First-principles data

| Crystal | Symmetry | System | Method | Result |
|---|---|---|---|---|
| A15 V3Sn | Pm-3n | Ir substituting for V, 1 in 24 | r2SCAN | unit-cell edge length a 4.931 Å; average nearest-neighbor distance at the 14-coordinate dopant site 2.877 Å; relative change in mean atomic volume -0.239 % |
| Pd7Ni5 | C2/m | - | r2SCAN | unit-cell edge length a 13.60 Å; lattice parameter b 2.715 Å; unit cell dimension c 10.76 Å; volumetric mass density 10.72 g/cm^3; mean distance to the closest neighbouring atom 2.563 Å; angle β between the conventional lattice vectors a and c 126.0 deg |
| Mg2LaTaN4 | Pmn2_1, orthorhombic | P on the N site (site 1 of 3), sublattice concentration 1/16 | HSE06 | unit-cell edge length a 7.318 Å; lattice parameter b 6.156 Å; unit cell dimension c 5.540 Å; average nearest-neighbor distance at the 3-coordinate dopant site 2.461 Å; relative change in mean atomic volume 4.330 % |
| Pb7Se5Te2 | C2/m | In substituting for Pb (site 1 of 4), 1 in 21 | PBEsol | unit-cell edge length a 7.573 Å; lattice parameter b 4.380 Å; unit cell dimension c 25.06 Å; average nearest-neighbor distance at the 6-coordinate dopant site 2.936 Å; relative change in mean atomic volume -0.704 % |